Formula; Case; Functional; Remark; ETS − E(gas-phase reactant) [eV]
the reaction Ir(MeCp)(cod)* → Ir(cyclo[CCH2CH2CHCHCH2CH2CH])(MeCp)* + H* on Ir(211) precovered with 1.1 (MeCp) per nm²; 1.82 nm² cell, cod: 1,5-cyclooctadiene; r²SCAN+rVV10//rev-vdW-DF2; the same calculation in rev-vdW-DF2 missed its lab check on clean surfaces' barriers; -4.24